{"compound": "the gas-phase reaction TaF5(OMe2) → TaF5 + Me2O", "method": "CCSD(T)//PBE0-D3(BJ)", "remark": "not checked against measurements", "bond dissociation enthalpy at 298 K [kJ/mol]": 113.9}
{"compound": "a-InGaZnO₄ at a low density of 5.24 g/cm³", "system": "O atom (bonded to 2 In and 2 Zn at 1.99 to 2.63 Å), defect-free, quenched sample 7", "method": "r²SCAN", "remark": "such values missed their lab check; a learned potential made the glass", "quadrupole coupling C_Q of ¹⁷O [MHz]": 2.12, "field-gradient asymmetry η": 0.64}
{"compound": "gas-phase dissociative ionization e⁻ + IrMeF → IrF + CH3⁺ + 2 e⁻", "method": "r2SCAN-D4//ωB97X-D3(BJ)", "remark": "not checked against measurements; includes a large, rough spin-orbit shift; a ground state's spin is unsure", "thermochemical threshold energy at 0 K [eV]": 12.93}
{"compound": "bare Mo(110)", "system": "O atom (in CO; bonded to C, and to Mo of the surface) of reacted CO2 (split into O (on Mo) and CO (on Mo)), coverage 0.89 per nm²", "method": "r2SCAN ΔSCF on r2SCAN+rVV10 geometries", "remark": "other products may be lower", "core-level O 1s binding energy (from the Fermi level, calibrated to one measured line) [eV]": 531.01}
{"compound": "single Cd adatom on a free-standing pristine 1T-HfSe₂ monolayer", "method": "RPBE on r2SCAN+rVV10 geometries", "remark": "the same calculation in r2SCAN+rVV10 missed its lab check", "binding energy (at its deepest site, against the free atom, positive if bound) [eV]": -0.16}
{"compound": "substitutional Si at the Al site 2.2 Å below the Al/Ir-terminated IrAl(110) surface", "method": "r2SCAN+rVV10 on rescaled rev-vdW-DF2 geometries", "remark": "the same calculation in rev-vdW-DF2 missed its lab check on pure metals", "substitution energy (Si taken from solid Si, Al returned to solid Al) [eV]": 0.69, "segregation energy (from the like site 4.4 Å deep, negative if this site is favored) [eV]": -0.39}
{"compound": "a-Al₂O₃ slab with 7.2 surface OH per nm²", "system": "reaction O-H* + MoO2Cl2 → O-MoO2Cl* + HCl at a full inhibitor layer of (diethylamino)trimethylsilane (bound by SiMe3(NEt2) + H* → SiC3H9* + C4H11N; 2.7 per nm²), less one molecule per cell,, 1.11 nm² cell, gas at 10 Pa", "method": "transition-state theory on r2SCAN+rVV10", "remark": "not checked against measurements; one patch of a glass that a learned potential made; the slab has a lower form; with estimated vibrations", "log10 of the net rate per site in s⁻¹, ignoring competing reactions (250 °C)": 0.2, "log10 of the net rate per site in s⁻¹, ignoring competing reactions (400 °C)": 0.0, "log10 of the net rate per site in s⁻¹, ignoring competing reactions (550 °C)": -0.1}
{"compound": "wurtzite Ga0.75Sc0.25N with Al on 25% of the cation sites", "system": "stress-free, one quasi-random Ga24Sc12Al12N48 cell, single domain", "method": "HSE06", "remark": "the same calculation in r2SCAN+rVV10 missed its lab check", "piezoelectric constant d33 [pm/V]": 10.0, "piezoelectric constant d31 [pm/V]": -3.8, "piezoelectric constant d15 [pm/V]": -2.9, "piezoelectric constant d33,f of a clamped film (along c) [pm/V]": 6.46}
{"compound": "copper interstitial in amorphous Ta₃₉Al₁₄N₄₇", "system": "relaxed from the largest voids, mean over sites", "method": "r²SCAN", "remark": "a learned potential made the glass", "Bader charge of Cu (at rest) [e]": 0.05, "Bader volume of Cu (at rest) [Å³]": 12.9, "magnetic moment of Cu (at rest) [μB]": 0.0, "distance from Cu to its nearest atom (at rest) [Å]": 2.02}
{"compound": "amorphous InGaO_x (In/Ga = 1/5)", "system": "O atom (bonded to 3 Ga; 3.26 Å from the defect) at an O vacancy holding one H (charge -1; as H on metal; the missing O was bonded to 1 In and 3 Ga; nearest metals Ga at 1.5 Å, Ga at 2.1 Å, Ga at 2.1 Å, In at 2.3 Å and In at 3.5 Å)", "method": "r²SCAN", "remark": "not checked against measurements; a learned potential made the glass; metals trap two of the electrons, and in HSE06 such forms are almost never as stable as charge +1; without the cell's charged background, about 0.2 eV higher per unit of positive charge; with the core hole its sign may differ", "initial-state O 1s binding-energy shift (relative to its element's mean in the defect-free film) [eV]": -0.14, "initial-state O 1s binding-energy shift (relative to the same atom without the defect) [eV]": -0.25}
{"compound": "an isolated pair of neutral Mn and Ga atoms", "system": "lowest electronic state found, relative to the separate atoms", "method": "scalar-relativistic ωB97M-V", "remark": "not checked against measurements", "interaction energy (0.25 Å apart) [eV]": 8256.0, "interaction energy (0.3 Å apart) [eV]": 5353.8, "interaction energy (0.35 Å apart) [eV]": 3674.4, "interaction energy (0.4 Å apart) [eV]": 2550.3, "interaction energy (0.45 Å apart) [eV]": 1754.0, "interaction energy (0.5 Å apart) [eV]": 1236.0}
{"compound": "bare W(110)", "system": "bis(tert-butylimido)bis(dimethylamido)molybdenum adsorbed on a full inhibitor layer of pyridine (bound by pyridine → C5H4N* + ½ H2; 4.7 per nm²), 1.48 nm² cell", "method": "r2SCAN+rVV10", "remark": "not checked against measurements", "molecular adsorption energy (negative if bound) [eV]": -0.74}
{"compound": "amorphous InZnO_x (In/Zn = 1/5)", "system": "O atom (bonded to 1 In and 3 Zn; 2.89 Å from the defect) at interstitial H (charge -1; as a hydroxyl; nearest metals Zn at 2.3 Å, Zn at 2.3 Å, Zn at 2.6 Å, Zn at 2.7 Å and Zn at 2.9 Å)", "method": "r²SCAN", "remark": "such values missed their lab check; a learned potential made the glass; it may ionize in a larger cell; metals trap two of the electrons, and in HSE06 such forms are almost never as stable as charge +1; the sign means little, as η is near 1", "quadrupole coupling C_Q of ¹⁷O [MHz]": -1.30, "field-gradient asymmetry η": 0.96}
{"compound": "adlayer of IrCp on Ir(111)", "system": "1.03 nm² cell", "method": "r2SCAN+rVV10//rev-vdW-DF2", "remark": "not checked against measurements", "mean formation energy per adsorbate (1.0 per nm², against Ir(s), CH4(g) and H2(g)) [eV]": 5.41, "mean formation energy per adsorbate (1.9 per nm², against Ir(s), CH4(g) and H2(g)) [eV]": 5.59, "mean formation energy per adsorbate (2.9 per nm², against Ir(s), CH4(g) and H2(g)) [eV]": 5.68, "mean formation energy per adsorbate (3.9 per nm², against Ir(s), CH4(g) and H2(g)) [eV]": 5.81}
{"compound": "amorphous SiO2 with 4.1 OH per nm²", "system": "reaction O-H* + MoO2Cl2 → O-MoO2Cl* + HCl at a full inhibitor layer of hexamethyldisilazane (bound by SiMe3(NHSiMe3) + H* → SiC3H9* + SiC3H11N; 2.8 per nm²), 1.45 nm² cell, gas at 10 Pa", "method": "transition-state theory on HSE06-D3(BJ)//r2SCAN+rVV10", "remark": "not checked against measurements; one patch of a glass that a learned potential made; the slab has a lower form; with estimated vibrations", "Arrhenius activation energy of the reaction from the adsorbed state (400 °C) [eV]": 1.11, "log10 of the rate constant of the reaction from the adsorbed state in s⁻¹ (400 °C)": 3.1, "log10 of the reverse rate constant in s⁻¹ (400 °C)": 7.6, "log10 of the reaction probability per collision (400 °C)": -10.3}
{"compound": "dissociation of an isolated Si(O)HBr molecule into SiOBr and H⁻ upon capture of a free electron", "method": "r2SCAN-D4//ωB97X-D3(BJ)", "remark": "not checked against measurements", "thermochemical threshold energy at 0 K [eV]": 2.61}
{"compound": "model of the nitrided Si(001)–SiO₂ interface", "system": "Si atom (bonded to 1 F at 1.58 Å and 3 O at 1.61 Å; bonded to the added F; 5.7 Å into the amorphous SiO2 from the interface) at a Si dangling bond (backed by three O) with added F (charge 0; 5.6 Å into the amorphous SiO2 from the interface) in a stack", "method": "HSE06 ΔSCF", "remark": "atoms' shifts narrowly missed their lab check; one small model of the interface; the frozen core made Si's shifts 12% too large in test molecules", "core-level Si 2p binding-energy shift (relative to the same atom without the defect) [eV]": 1.03}
{"compound": "polar orthorhombic (Pca21) HfO2 with Y on 12.5% of the cation sites and compensating vacancies on 3.12% of the O sites", "system": "(111) film at 0% biaxial strain, one quasi-random Hf28Y4O62 cell, single domain, axis 1 the long one and 3 along the polarization as counted from fluorite", "method": "r2SCAN+rVV10", "remark": "not checked against measurements", "piezoelectric constant e33 [C/m²]": -0.64, "piezoelectric constant e31 [C/m²]": -0.07, "piezoelectric constant e32 [C/m²]": -0.99, "piezoelectric constant e15 [C/m²]": 0.25, "piezoelectric constant e24 [C/m²]": 0.67}
{"compound": "a-In–Ga–Zn–O with cation ratio In:Ga:Zn = 2:2:1", "system": "O atom (bonded to 1 In and 2 Zn at 1.91 to 2.11 Å), defect-free, quenched sample 3", "method": "r2SCAN with semicore states", "remark": "such values missed their lab check; a learned potential made the glass", "quadrupole coupling C_Q of ¹⁷O [MHz]": 4.86}
{"compound": "clean TiN(100) surface with an adsorbed Ag_4 cluster", "system": "lowest flat-lying form", "method": "r2SCAN+rVV10", "shortest Ag-Ag distance within the cluster [Å]": 2.70, "shortest distance to a surface N atom [Å]": 2.52, "net Bader charge on the cluster [e]": -0.67, "net Hirshfeld spin moment on the cluster [μB]": 0.0, "adhesion energy against the free cluster frozen in this shape (positive if bound) [eV]": 3.64}
{"compound": "Ir3Si", "space_group": "I4/mcm", "method": "RPBE//rev-vdW-DF2", "harmonic enthalpy of formation at 298 K [eV/atom]": -0.366}
{"compound": "Al(N(CH₃)₂)2I surface species on the Al-terminated (110) facet of γ-phase TiAl", "method": "r2SCAN+rVV10//rev-vdW-DF2", "remark": "the same calculation in rev-vdW-DF2 missed its lab check on binding energies; the slab's lower magnetic state isn't used", "harmonic free energy of adsorption at 10 Pa (200 °C) [eV]": -1.48, "harmonic free energy of adsorption at 10 Pa (300 °C) [eV]": -1.15, "harmonic free energy of adsorption at 10 Pa (400 °C) [eV]": -0.82}
{"compound": "wurtzite GaN with Ca on 8.33% of the cation sites and Si on 8.33% of the cation sites", "system": "(0001) film at +2% biaxial strain, one quasi-random Ga40Ca4Si4N48 cell", "method": "LDA", "remark": "not checked against measurements", "longitudinal sound speed along c at open circuit [km/s]": 7.61}
{"compound": "zinc blende Ga₀.₇₅Sc₀.₂₅N doped with 12.5% In on the cation sites", "system": "stress-free, one quasi-random Ga30Sc12In6N48 cell", "method": "r2SCAN+rVV10", "effective coordination number of Ga": 4.0, "mean bond length of Ga [Å]": 1.964, "effective coordination number of Sc": 4.0, "mean bond length of Sc [Å]": 2.074, "effective coordination number of In": 4.0, "mean bond length of In [Å]": 2.134}
{"compound": "SiBr2Cl adsorbed on Si-terminated C54-TiSi2(111)", "method": "r2SCAN+rVV10//rev-vdW-DF2", "remark": "the same calculation in rev-vdW-DF2 missed its lab check", "formation energy (against HCl(g), SiH4(g), HBr(g) and H2(g)) [eV]": -3.33}
{"compound": "dissociative electron ionisation of an isolated AlH(OH)₂ molecule into Al(OH)₂⁺, atomic hydrogen and 2 outgoing electrons", "method": "r2SCAN-D4//ωB97X-D3(BJ)", "remark": "not checked against measurements; a structure keeps a stray imaginary mode", "thermochemical threshold energy at 0 K [eV]": 10.87}
{"compound": "ferroelectric orthorhombic (Pca2_1) HfO₂ with 1.56% uncompensated oxygen vacancies (per O site)", "system": "(001) film at +2% biaxial strain, Hf32O63 cell", "method": "r2SCAN+rVV10", "volume per cation site [Å³]": 33.96, "mean polar displacement of the anions from their fluorite sites [Å]": 0.276, "mean in-plane stress (positive if tensile) [GPa]": 8.8}
{"compound": "orthorhombic (Pca2_1) Hf₀.₅Zr₀.₅O₂(001) ferroelectric capacitor with Mo(110) electrodes at zero bias", "system": "8 cation planes thick, ordered alloy, bcc Mo strained to fit the film, abrupt single-domain model, polarization counted from cubic fluorite, with 1/2 H added for each outermost cation at its top interface, polarized toward the top interface", "method": "RPBE on r2SCAN+rVV10 geometries", "remark": "not checked against measurements", "out-of-plane electric field in the film (negative if it opposes the polarization) [MV/cm]": 0.6}
{"compound": "lone Cd atom on free-standing graphene with a V3 trivacancy", "method": "rev-vdW-DF2 on r2SCAN+rVV10 geometries", "remark": "the same calculation in r2SCAN+rVV10 missed its lab check", "binding energy (at its deepest site, against the free atom, positive if bound) [eV]": 0.44, "energy relative to the free atom (at the transition state for passing through) [eV]": -0.45, "energy relative to an adatom on the pristine sheet (at its deepest site) [eV]": -0.30, "energy relative to an adatom on the pristine sheet (at the transition state for passing through) [eV]": -0.31}
{"compound": "the gas-phase dissociative electron attachment e⁻ + AsOBr3 → AsOBr2⁻ + Br", "method": "r2SCAN-D4//ωB97X-D3(BJ)", "remark": "not checked against measurements", "thermochemical threshold energy at 0 K [eV]": -1.93}
{"compound": "beta-Si₃N₄", "space_group": "P6₃/m", "system": "manganese-on-silicon substitution, charge +1, spin 1, about Cs symmetry, nucleus: Si with 4 N at 1.72 to 1.78 Å, 3.02 Å from the atom with the most spin", "method": "HSE06", "remark": "the isotropic part lacks core polarization", "principal ²⁹Si hyperfine value (smallest in size) [MHz]": -7.40, "principal ²⁹Si hyperfine value (middle in size) [MHz]": -7.46, "principal ²⁹Si hyperfine value (largest in size) [MHz]": -10.4}
{"compound": "reaction AlH3* + CuI* → AlH3I* + Cu* on Cu(111)", "method": "rev-vdW-DF2", "remark": "this method puts whole depositions too far uphill; a bond is so stretched that an adsorbate may be little more than its pieces", "reaction energy (each species adsorbed separately) [eV]": 0.17}